Calculated properties

tetragonal BaSrCu2S2F2 (P4mm, tetragonal), shear strain of +2.4% between the [110] and [001] directions by DFT-r2SCAN (remark: without LO-TO splitting) → highest Γ-point phonon frequency 310 1/cm
SrPdO3 (P6322) by DFT-r2SCAN → minimum optical phonon frequency ω_min at the Γ point (imaginary modes negative) 37.93 1/cm
Mn2InGa (P4/mmm) by PET-OMat-S (machine-learned potential) → bulk modulus B0 84 GPa
cubic NaLi2P (Fm-3m, cubic) by PET-OMat-S (machine-learned potential) → minimum optical phonon frequency ω_min at the Γ point (imaginary modes negative) 180.7 1/cm